Calculated properties

With HSE06+D3(BJ), we obtain for SnPt2S2Se4 (#156) (+1.5% uniaxial strain along [0001]) a density of states within about 0.2 eV of the Fermi energy of 0.045 states/eV per atom, a strain energy Es of 0.406 meV atom⁻¹ and a tension-positive uniaxial stress of 0.464 GPa.